DFT results

formula & symmetry & functional & remark & largest atomic moment [μB] & magnetisation [T] & lead of parallel spins over the best other order [meV per magnetic atom] \\
\hline
NiAl$_{2}$O$_{4}$ & No. 166 & r²SCAN+U+rVV10 & the magnetic order is undecided & 1.71 & 0.31 & 0.0 \\